Computed values

Crystal & Space group & Theory & Electronic DOS in a window of about ±0.4 eV centered on the Fermi energy [states/eV per atom] \\
\hline
IrNi$_3$Ag$_6$Al$_2$ & P3m1 & DFT-r2SCAN & 0.560 \\